Zr3WN6 (#36) was studied in r2SCAN, of the electrons alone, at long wavelengths, where its refractive index equals 2.952 and its birefringence equals 0.197. Within r2SCAN, of the electrons alone, at long wavelengths, Gd2S3-type Y2O3 is found to have a refractive index of 2.096 and a birefringence of 0.059. In experiments on Y2O3 (Ia-3), the refractive index is 1.872 (at 3000 nm). aluminate sodalite Sr4Al6O12Se was studied in HSE06, of the electrons alone, at long wavelengths, where its refractive index equals 1.635 and its birefringence equals 0.000. AgTaN2 (#122) was studied in r2SCAN, of the electrons alone, at long wavelengths, where its refractive index equals 2.753 and its birefringence equals 0.089.